First-principles data

amorphous indium-zinc oxide (1:1 In:Zn), Zn atom (neighbours O at 1.89, 2.00, 2.00 and 2.03 Å; nearest metal In at 3.01 Å; 2.49 Å from the defect) at interstitial H (charge +1; as a hydroxyl; nearest metals Zn at 2.5 Å, Zn at 2.5 Å, In at 2.7 Å, In at 3.0 Å and In at 3.0 Å) | LAK ΔSCF on r2SCAN geometries (remark: not checked against measurements; a learned potential made the glass; without the cell's charged background, about 0.2 eV higher per unit of positive charge) | core-level Zn 2p binding-energy shift (relative to its element's mean in the defect-free film) 0.14 eV
amorphous indium-zinc oxide (1:5 In:Zn), Zn atom (with a share of the trapped electrons; neighbours O at 1.93, 2.00 and 2.05 Å; nearest metal Zn at 2.43 Å; 4.16 Å from the defect) at interstitial H (charge -1; as a hydroxyl; nearest metals Zn at 2.4 Å, Zn at 2.4 Å, Zn at 2.5 Å, Zn at 2.6 Å and Zn at 2.6 Å) | r2SCAN ΔSCF (remark: not checked against measurements; a learned potential made the glass; it may ionize in a larger cell; metals trap two of the electrons, and in HSE06 such forms are almost never as stable as charge +1; includes a lasting rearrangement of the glass; without the cell's charged background, about 0.2 eV higher per unit of positive charge) | core-level Zn 2p binding-energy shift (relative to its element's mean in the defect-free film) -0.21 eV
amorphous Ga-Zn oxide (Ga:Zn = 1:5), Zn atom (neighbours O at 1.89, 1.94 and 2.07 Å; H at 1.66 Å; nearest metal Zn at 2.73 Å; 1.66 Å from the defect) at an O vacancy holding one H (charge +1; as H on metal; the missing O was bonded to 4 Zn; nearest metals Zn at 1.9 Å, Zn at 2.0 Å, Zn at 2.0 Å, Zn at 2.4 Å and Zn at 3.1 Å) | r2SCAN ΔSCF (remark: not checked against measurements; a learned potential made the glass; without the cell's charged background, about 0.2 eV higher per unit of positive charge) | core-level Zn 2p binding-energy shift (relative to its element's mean in the defect-free film) 0.35 eV
amorphous indium-zinc oxide (1:2 In:Zn), Zn atom (neighbours O at 1.83, 1.88 and 1.99 Å; nearest metal Zn at 2.88 Å; 2.19 Å from the defect) at an O vacancy (charge +2; the missing O was bonded to 2 In and 1 Zn; nearest metals In at 2.1 Å, Zn at 2.2 Å, In at 2.3 Å, Zn at 2.6 Å and Zn at 3.2 Å) | r2SCAN ΔSCF (remark: not checked against measurements; a learned potential made the glass; without the cell's charged background, about 0.2 eV higher per unit of positive charge) | core-level Zn 2p binding-energy shift (relative to its element's mean in the defect-free film) 1.03 eV
bixbyite In2O3 (space group Ia-3), Zn on In's site next to Zr on In's site, charge 0, on the In site with 6 O at 2.18 Å and the In site with 6 O at 2.13 to 2.23 Å, atom: Zn with 6 O at 2.10 to 2.33 Å, part of the defect | r2SCAN ΔSCF (remark: such values missed their lab check, which had only other elements) | core-level Zn 2p binding-energy shift (relative to Zn on In's site at charge -1) 0.51 eV | initial-state part of the Zn 2p shift (relative to Zn on In's site at charge -1) 0.51 eV | final-state (screening) part of the Zn 2p shift (relative to Zn on In's site at charge -1) 0.00 eV
amorphous multicomponent oxide with In, Ga and Zn cations in a mole ratio of 1:3:2, Zn atom (with a share of the trapped electrons; neighbours O at 1.99, 2.03 and 2.18 Å; nearest metal In at 2.72 Å; 1.41 Å from the defect) at an O vacancy (charge 0; the missing O was bonded to 2 In and 2 Zn; nearest metals Zn at 1.4 Å, In at 1.8 Å, Zn at 2.3 Å, In at 3.1 Å and Zn at 3.2 Å) | HSE06 ΔSCF on r2SCAN geometries (remark: not checked against measurements; a learned potential made the glass) | core-level Zn 2p binding-energy shift (relative to its element's mean in the defect-free film) 0.21 eV
amorphous multicomponent oxide with In, Ga and Zn cations in a mole ratio of 1:1:4, Zn atom (neighbours O at 1.92, 1.93, 1.97 and 1.99 Å; nearest metal Ga at 3.14 Å; 2.4 Å from the defect) at interstitial H (charge +1; as a hydroxyl; nearest metals Zn at 2.4 Å, Ga at 2.4 Å, Zn at 2.6 Å, In at 2.7 Å and Ga at 3.3 Å) | HSE06 ΔSCF on r2SCAN geometries (remark: not checked against measurements; a learned potential made the glass; includes a lasting rearrangement of the glass; without the cell's charged background, about 0.2 eV higher per unit of positive charge) | core-level Zn 2p binding-energy shift (relative to its element's mean in the defect-free film) 0.21 eV
a-Al2O3 on a-InGaZn4O7, Zn atom (bonded to 4 O at 1.90 to 2.03 Å; 2.9 Å from the defect's centre; 5.3 Å into the amorphous InGaZn4O7 from the other interface) at interstitial H (charge +1; 6.9 Å into the amorphous InGaZn4O7 from the interface) in a stack | r2SCAN ΔSCF on HSE06 geometries (remark: atoms' shifts narrowly missed their lab check; one small model of the interface; atoms move off their sites) | core-level Zn 2p binding-energy shift (relative to the same atom without the defect) 0.71 eV